compound	system	method	remark	¹⁷O NMR quadrupolar coupling parameter C_Q [MHz]
amorphous In-Ga-Zn oxide (In:Ga:Zn = 4:1:1)	O atom (bonded to 4 In; 3.01 Å from the defect) at an O vacancy (charge +2; the missing O was bonded to 3 In and 1 Zn; nearest metals In at 2.4 Å, In at 2.4 Å, In at 2.5 Å, Zn at 2.5 Å and Zn at 3.2 Å)	LAK on r2SCAN geometries	such values missed their lab check; a learned potential made the glass	0.74